SevenNet-l3i5 (machine-learned potential) gives the (100) CaPt$_3$Si surface (I4mm) (4.0 Å thick film) a surface energy of 1.2 J/m2.
PET-MAD-S 1.6 (machine-learned potential) gives the (110) ordered In$_{0.5}$Ga$_{0.5}$Sb surface (Pmc2$_1$) (11.6 Å thick film) a surface energy of 0.4 J/m2.
vdW-DF-C09 gives the (010) KGeF$_2$Cl surface (P2$_1$/m) (5.9 Å thick film) (remark: doubtful: it includes the strain energy of another functional's geometry) a surface energy of 0.3 J/m2.
vdW-DF gives the (100) Ir$_3$Zn surface (I4/mmm) (5.7 Å thick film) (remark: doubtful: it includes the strain energy of another functional's geometry) a surface energy of 2.5 J/m2.
r2SCAN+SOC predicts that the (110) Sc$_4$RhGa$_3$ surface (P4/mmm) (11.6 Å thick film) (remark: doubtful: it includes the strain energy of another functional's geometry) has a surface energy of 1.3 J/m2.
hybrid DFT (HSE06) gives the (100) surface of HgZn4Te5 (Imm2) (4.3 Å film) a surface energy of 0.2 J/m2.
hybrid DFT (HSE06) predicts that the (100) YTaAl surface (P4/nmm) (4.1 Å thick film) (remark: doubtful: it includes the strain energy of another functional's geometry) has a surface energy of 1.6 J/m2.
DFT (r2SCAN) gives the (10$\bar{1}$0) YAu$_4$Zn$_3$ surface (R$\bar{3}$m) (3.8 Å thick film) (remark: doubtful: it includes the strain energy of another functional's geometry) a surface energy of 1.1 J/m2.
vdW-DF2 gives the (101) surface of Sr3Ga2O6 (I4/mmm) (11.3 Å film) (remark: doubtful: it includes the strain energy of another functional's geometry) a surface energy of 0.8 J/m2.
DFT (LDA) gives the (010) ordered MoSi$_{0.5}$Ge$_{1.5}$ surface (Cm) (9.8 Å thick film) (remark: doubtful: it includes the strain energy of another functional's geometry) a surface energy of 2.5 J/m2.
DFT (r2SCAN) predicts that the (100) LaPdZnGe$_2$ surface (I$\bar{4}$m2) (8.4 Å thick film) has a surface energy of 1.3 J/m2.
MACE-MPA-0 (machine-learned potential) gives the (010) surface of PdZn5 (Amm2) (4.2 Å film) a surface energy of 1.0 J/m2.
MEAM (force field) predicts that the (11$\bar{2}$0) MnFe$_2$Ni surface (P$\bar{6}$m2) (7.3 Å thick film) has a surface energy of 2.0 J/m2.
PET-OMAD-S (machine-learned potential) predicts that the (10$\bar{1}$0) Mg$_3$Y$_3$Pt$_2$Al surface (P$\bar{6}$2m) (12.9 Å thick film) has a surface energy of 1.1 J/m2.
DFT (r2SCAN) predicts that the (11$\bar{2}$0) LaNiSi$_2$ surface (R$\bar{3}$m) (3.9 Å thick film) has a surface energy of 1.4 J/m2.
hybrid DFT (HSE06) predicts that the (100) surface of In2AsSb (C2/m) (13.5 Å film) (remark: doubtful: it includes the strain energy of another functional's geometry) has a surface energy of 0.6 J/m2.
DFT (r2SCAN) predicts that the (10$\bar{1}$0) CdZn$_2$Se$_3$ surface (P31m) (12.2 Å thick film) has a surface energy of 0.3 J/m2.
DFT (r2SCAN) predicts that the (110) PdCrO$_4$ surface (I4$_1$md) (8.9 Å thick film) has a surface energy of 0.9 J/m2.
hybrid DFT (HSE06) gives the (100) surface of SrMoO4 (Cmcm) (7.6 Å film) a surface energy of 0.2 J/m2.
hybrid DFT (HSE06) gives the (110) Sr$_2$InSn surface (Fm$\bar{3}$m) (11.3 Å thick film) (remark: doubtful: it includes the strain energy of another functional's geometry) a surface energy of 0.5 J/m2.
r2SCAN+rVV10 predicts that the (001) CoCu$_8$ surface (I4/mmm) (3.6 Å thick film) (remark: doubtful: it includes the strain energy of another functional's geometry) has a surface energy of 2.0 J/m2.
DFT-PBEsol gives the (110) surface of LaScPd2 (P4/mmm) (11.9 Å film) a surface energy of 1.0 J/m2.
r2SCAN+SOC predicts that the (110) MgIrRhAl surface (F$\bar{4}$3m) (6.4 Å thick film) (remark: doubtful: it includes the strain energy of another functional's geometry) has a surface energy of 2.1 J/m2.
MS-B86bl gives the (110) TiAgAl$_2$ surface (P4mm) (8.4 Å thick film) (remark: doubtful: it includes the strain energy of another functional's geometry) a surface energy of 1.3 J/m2.
vdW-DF2 gives the (010) Ti$_5$Nb surface (Amm2) (9.8 Å thick film) (remark: doubtful: it includes the strain energy of another functional's geometry) a surface energy of 1.7 J/m2.
DFT (LDA) predicts that the (11$\bar{2}$0) ordered InP$_{0.25}$As$_{0.75}$ surface (R$\bar{3}$m) (5.9 Å thick film) (remark: doubtful: it includes the strain energy of another functional's geometry) has a surface energy of 0.9 J/m2.
DFT (r2SCAN) gives the (110) Ru$_2$CoCuAl$_2$ surface (P4/mmm) (4.1 Å thick film) (remark: doubtful: it includes the strain energy of another functional's geometry) a surface energy of 2.1 J/m2.
DFT-PBEsol gives the (11$\bar{2}$0) SrAgBi surface (P6$_3$mc) (9.8 Å thick film) a surface energy of 0.7 J/m2.
DFT (r2SCAN) predicts that the (101) BaCaGa surface (P4/nmm) (4.3 Å thick film) has a surface energy of 0.5 J/m2.
DFT (r2SCAN) predicts that the (110) Mg$_5$PdAg$_4$ surface (P4/mmm) (9.2 Å thick film) has a surface energy of 1.0 J/m2.
hybrid DFT (HSE06) gives the (100) surface of SrHfIr2Al (I-4m2) (17.0 Å film) (remark: doubtful: it includes the strain energy of another functional's geometry) a surface energy of 1.4 J/m2.
DFT-PBEsol predicts that the (010) CaBiO$_3$ surface (P2$_1$/c) (9.0 Å thick film) has a surface energy of 0.7 J/m2.